BLYP gives B2 CoGa (uniaxial [001] strain of +1.2%) a density of states within about 0.2 eV of the Fermi level of 0.761 states/eV per atom, a mean Fermi velocity of 2.519 10⁵ m/s, an energy relative to the unstrained cell of -0.075 meV/atom and a uniaxial stress, positive in tension of 0.069 GPa.
PBEsol gives orthorhombic Mn₃Ga₄ [Immm] a density of states within about 0.2 eV of the Fermi level of 0.700 states/eV per atom, a spin polarisation near the Fermi level of -26.26 % and a largest spin moment on one atom of 2.869 μB.
LDA gives tetragonal ZrNbCr₂Ge₂ [P4mm] a density of states within about 0.2 eV of the Fermi level of 1.221 states/eV per atom, a spin polarisation near the Fermi level of 23.01 % and a largest spin moment on one atom of 0.279 μB.
r2SCAN gives tetragonal NpFe₂Si₂ [I4/mmm] (remark: doubtful: it relaxed to a cell whose proportions differ from the given one's by over 8%) a density of states within about 0.2 eV of the Fermi level of 0.493 states/eV per atom, a spin polarisation near the Fermi level of 30.77 % and a largest spin moment on one atom of 3.707 μB.
AM05 gives bcc columbium a density of states within about 0.2 eV of the Fermi level of 1.555 states/eV per atom and a mean Fermi velocity of 5.511 10⁵ m/s.
r2SCAN predicts that La2Fe2CoPtB4 [C222] (-1.5% uniaxial strain along [001]) has a density of states within about 0.2 eV of the Fermi level of 0.472 states/eV per atom, an energy relative to the unstrained cell of 3.055 meV/atom and a uniaxial stress, positive in tension of -4.594 GPa.
PBEsol+D3(BJ) predicts that rhombohedral Hg₄SrAs₂ [R3̄m] has a density of states within about 0.2 eV of the Fermi level of 0.313 states/eV per atom.
rSCAN predicts that tetragonal Zr₄AuCu [I422] has a density of states within about 0.2 eV of the Fermi level of 1.257 states/eV per atom.